Calculations on an O atom (bonded to 2 In and 1 Ga at 1.90 to 2.12 Å) in low-density a-InGaZnO4 model with ρ = 4.75 g·cm⁻³ (defect-free, quenched sample 4) with HSE06 on r2SCAN geometries (remark: such values missed their lab check; a learned potential made the glass) yield a quadrupole coupling C_Q of ¹⁷O of 5.90 MHz.